Q: What does r2SCAN give for NbNa7SiSe8 (P1)?
A: The density is 3.34 g cm⁻³.

Q: What does r2SCAN give for hexagonal potassium lithium sulphate?
A: The density is 2.40 g cm⁻³, the energy above the convex hull of competing phases is -7 meV atom⁻¹ and the cohesive energy per atom is 4.42 eV per atom.
In the lab, KLiSO4 (P63) shows a density of 2.393 g/cm³.

Q: What does r2SCAN+rVV10 give for B1 scandium monoantimonide?
A: The density is 5.49 g cm⁻³, the cohesive energy per atom is 4.62 eV per atom and the electronic DOS g(E_F) is 0.15 per eV per atom.
Measurements on it find a cohesive energy of 774 kJ/mol, or 4.01 eV per atom (heats of formation).

Task: estimate the PBE result for TiCrF5 (C2/m).
Answer: density 3.09 g cm⁻³, energy above the convex hull of competing phases 75 meV atom⁻¹, cohesive energy per atom 5.02 eV per atom and electronic DOS g(E_F) 0.29 per eV per atom

Task: estimate the r2SCAN+D4 result for As3PO2S3 (P21/m).
Answer: density 3.30 g cm⁻³

Q: What does r2SCAN+rVV10 give for Tl4TeO5 (P-1)?
A: The density is 9.44 g cm⁻³, the energy above the convex hull of competing phases is 13 meV atom⁻¹ and the cohesive energy per atom is 3.59 eV per atom.

Task: estimate the r2SCAN result for sodium monophosphide (P2_1/c).
Answer: density 2.17 g cm⁻³, energy above the convex hull of competing phases -25 meV atom⁻¹ and cohesive energy per atom 2.75 eV per atom

Q: What does r2SCAN give for NiCuO2 (C2/m)?
A: The density is 6.72 g cm⁻³, the energy above the convex hull of competing phases is 14 meV atom⁻¹ and the cohesive energy per atom is 4.51 eV per atom.

Q: What does r2SCAN give for Be2Ni3Mg (P6/mmm)?
A: The density is 5.38 g cm⁻³, the cohesive energy per atom is 4.08 eV per atom and the electronic DOS g(E_F) is 0.39 per eV per atom.

Q: What does r2SCAN+rVV10 give for monopotassium sulfate (P2_1/m)?
A: The density is 2.42 g cm⁻³ and the cohesive energy per atom is 4.23 eV per atom.
When KHSO4 (mercallite, Pbca) is measured, the density is 2.322 g/cm³.

Task: estimate the PBE result for AlScO (P4/nmm).
Answer: density 2.92 g cm⁻³, cohesive energy per atom 5.50 eV per atom and electronic DOS g(E_F) 0.36 per eV per atom

Task: estimate the r2SCAN result for TaAcO4 (C2/c).
Answer: density 8.80 g cm⁻³ and cohesive energy per atom 7.31 eV per atom

Task: estimate the r2SCAN+rVV10 result for InBa2NaS4 (Ama2).
Answer: density 4.33 g cm⁻³, energy above the convex hull of competing phases 54 meV atom⁻¹ and cohesive energy per atom 4.30 eV per atom

Task: estimate the r2SCAN+U+rVV10 result for molybdenum(III) iodide (R-3).
Answer: density 5.40 g cm⁻³

Task: estimate the r2SCAN+rVV10 result for AuRbSeS (Pmc2_1).
Answer: density 5.98 g cm⁻³ and cohesive energy per atom 3.30 eV per atom

Q: What does r2SCAN give for Mg2GdN2 (P-3m1)?
A: The density is 5.82 g cm⁻³, the energy above the convex hull of competing phases is 258 meV atom⁻¹, the cohesive energy per atom is 4.32 eV per atom and the electronic DOS g(E_F) is 0.19 per eV per atom.